Relaxed structures from a DFT study of an ordered monolayer of the thiol C18H38S (R-SH → RS* + H*, R = octadecyl, H* on a surface anion) on bare rutile TiO2(110)

They can include metastable forms, forms that only their symmetry keeps from distorting, and reference structures, such as a clean host or a free molecule. Many lattices were held, and may come from another functional. Learned potentials proposed many of the starting structures, and made any amorphous part.

A slab (36 C, 80 H, 26 O, 2 S and 12 Ti atoms), relaxed in rev-vdW-DF2 with the first 18 atoms held:
156
Lattice="4.7614 3.4867 0 -3.8299 5.23 0 0 0 54" pbc="T T F"
H -3.136 5.734 1
H -0.756 7.477 1
H -0.01 4.998 1.433
H 2.371 6.741 1.433
O -1.346 6.812 1.391
O 1.035 8.555 1.391
O -1.915 2.615 2.001
O 0.466 4.358 2.001
Ti 0 0 3.27
Ti 2.381 1.743 3.27
O 0.441 1.895 3.27
Ti -0.725 3.487 3.27
O 2.821 3.639 3.27
O -1.89 5.078 3.27
Ti 1.656 5.23 3.27
O 0.491 6.821 3.27
O -1.915 2.615 4.538
O 0.466 4.358 4.538
O -3.811 5.218 5.333
O -1.422 6.957 5.331
Ti 0.474 4.352 6.522
Ti -2.618 6.093 6.539
Ti -0.241 7.834 6.538
O 0.06 2.451 6.557
O 2.415 4.176 6.565
O -1.471 4.504 6.583
O 0.92 6.255 6.589
Ti -1.894 2.595 6.662
O 0.004 0.017 7.905
O -1.429 6.951 7.916
O -1.859 2.557 8.571
O 0.464 4.352 8.552
Ti -0.018 0.031 9.764
Ti -1.381 6.895 9.792
Ti -0.634 3.498 9.912
Ti 1.633 5.158 9.859
O 0.537 6.827 9.93
O 0.478 1.878 10.014
O 2.831 3.606 9.978
O -1.906 5.049 9.984
O 0.497 4.343 11.07
O 2.813 6.143 11.203
H 2.319 6.782 11.763
H 1.209 0.89 12.535
S -1.265 6.969 12.521
S 0.922 8.582 12.573
H 3.314 5.226 12.906
H 0.463 5.324 12.968
C -0.414 5.68 13.525
C 3.738 4.503 13.611
H -1.117 4.83 13.599
H 2.922 3.871 13.992
H 0.527 2.335 14.375
H 0.709 7.03 14.741
C -0.304 1.716 14.757
C -0.034 6.23 14.893
H -1.044 2.427 15.179
H 1.35 4.616 15.352
H -0.911 6.707 15.366
H -2.853 5.357 15.483
C 0.184 0.796 15.872
C 0.556 5.198 15.858
H 4.116 3.618 16.185
H -0.218 4.465 16.154
H 1.505 2.251 16.782
H 1.936 6.579 16.778
C 0.705 1.551 17.091
C 1.131 5.887 17.097
H -0.105 2.186 17.5
H 0.349 6.532 17.545
H 2.468 4.308 17.742
H -1.8 5.213 17.774
C 1.676 4.951 18.173
C -2.597 5.86 18.19
H 0.875 4.263 18.507
H -3.404 5.173 18.511
H -1.725 2.906 19.041
H 2.581 2.068 19.078
C 1.775 1.381 19.403
C 2.233 5.709 19.378
H 0.979 2.03 19.818
H 1.44 6.362 19.794
H 3.567 4.154 20.077
H -0.733 5.041 20.087
C 2.771 4.807 20.487
C -1.524 5.696 20.504
H 1.969 4.125 20.829
H -2.331 5.015 20.838
H -0.638 2.778 21.341
H -0.162 7.138 21.365
C -1.44 2.096 21.683
C -0.969 6.458 21.704
H 2.07 1.885 22.117
H 2.526 6.237 22.092
H -0.11 0.542 22.389
H 0.356 4.896 22.401
C 3.86 4.687 22.798
C -0.433 5.555 22.813
H 3.056 4.008 23.144
H -1.24 4.879 23.159
H 0.46 2.654 23.645
H 0.933 7.005 23.658
C -0.346 1.977 23.99
C 0.127 6.33 24.005
H -1.137 2.636 24.399
H -0.662 6.991 24.415
H 1.45 4.77 24.709
H -2.85 5.648 24.695
C 0.191 1.08 25.105
C 0.663 5.433 25.119
H 4.146 3.892 25.452
H -0.144 4.759 25.467
H 1.561 2.526 25.952
H 2.034 6.88 25.962
C 0.752 1.854 26.297
C 1.224 6.208 26.309
H -0.036 2.518 26.705
H 0.437 6.873 26.716
H 2.54 4.644 27.019
H -1.762 5.519 27.006
C 1.282 0.955 27.414
C 1.754 5.311 27.426
H 0.943 4.642 27.774
H -3.359 5.515 27.76
H 2.658 2.394 28.263
H -1.63 3.265 28.272
C 1.843 1.728 28.606
C 2.316 6.086 28.617
H 1.058 2.399 29.008
H 1.531 6.757 29.019
H 3.619 4.515 29.338
H -0.686 5.386 29.327
C 2.835 5.188 29.739
C -1.47 6.058 29.728
H 2.017 4.524 30.081
H -2.288 5.394 30.069
H -0.539 3.124 30.597
H -0.083 7.481 30.589
C -1.368 2.473 30.934
C -0.913 6.829 30.925
H 2.137 2.281 31.314
H -2.147 3.157 31.324
H -0.105 0.883 31.669
H 0.355 5.242 31.659
C -0.877 1.57 32.065
C -0.422 5.923 32.054
H 3.051 4.411 32.4
H -1.253 5.272 32.382
H 0.532 2.978 32.963
H 0.975 7.333 32.967
C -0.314 2.336 33.262
C 0.13 6.687 33.257
H -1.08 2.989 33.711
H -0.642 7.336 33.704
H 0.045 1.651 34.046
H 0.486 6 34.041
